TiTa2W8 (#12)
functional: DFT (PBEsol)
lowest ω_opt(Γ) (< 0 if imaginary): 106.5 1/cm

BiSbTe (#62)
functional: PET-MAD-S 1.6 (machine-learned potential)
lowest ω_opt(Γ) (< 0 if imaginary): 23.53 1/cm

CsPuCO5 (P63/mmc)
functional: MACE-MPA-0 (machine-learned potential)
lowest ω_opt(Γ) (< 0 if imaginary): 34.76 1/cm

α-Ti3Au (Pm-3m)
functional: MACE-MPA-0 (machine-learned potential)
lowest ω_opt(Γ) (< 0 if imaginary): 98.82 1/cm

Fe2Co2Cu5Au3 (#8)
functional: EAM (force field)
lowest ω_opt(Γ) (< 0 if imaginary): 46.61 1/cm

Lu3NbO7 (Cmcm)
functional: MACE-MPA-0 (machine-learned potential)
lowest ω_opt(Γ) (< 0 if imaginary): -102.0 1/cm

Tl2PBi (#122)
functional: PET-OMAD-S (machine-learned potential)
lowest ω_opt(Γ) (< 0 if imaginary): 17.59 1/cm

Nb3W2 (#12)
functional: PET-OMat-S (machine-learned potential)
lowest ω_opt(Γ) (< 0 if imaginary): 112.7 1/cm

TiLiAu (#107)
functional: SevenNet-0 (machine-learned potential)
remark: not the ground state
lowest ω_opt(Γ) (< 0 if imaginary): 153.1 1/cm

WNi7 (#187)
functional: MACE-MPA-0 (machine-learned potential)
lowest ω_opt(Γ) (< 0 if imaginary): 103.5 1/cm

Pd2Ni3In2 (#12)
functional: r2SCAN meta-GGA
lowest ω_opt(Γ) (< 0 if imaginary): 76.76 1/cm

RuCoPbO6 (#149)
functional: PET-OMat-S (machine-learned potential)
lowest ω_opt(Γ) (< 0 if imaginary): 84.69 1/cm

Ca3HgO (#221)
functional: optB86b-vdW
lowest ω_opt(Γ) (< 0 if imaginary): 82.32 1/cm

C12H4N4S3 (#33), at 1.5 GPa
functional: r²SCAN+D3(BJ)
lowest ω_opt(Γ) (< 0 if imaginary): 26.70 1/cm

BeHg4Se3S2 (Imm2)
functional: PET-OMat-S (machine-learned potential)
lowest ω_opt(Γ) (< 0 if imaginary): 14.23 1/cm

CsO2I (C2/c)
functional: r2SCAN meta-GGA
lowest ω_opt(Γ) (< 0 if imaginary): 43.37 1/cm
strong-absorption onset (α = 10 μm⁻¹): 4.322 eV
spectral reflectance at 589 nm: 11.70 %
589 nm refractive index: 2.040
589 nm extinction coefficient: 0.000
193 nm refractive index: 1.512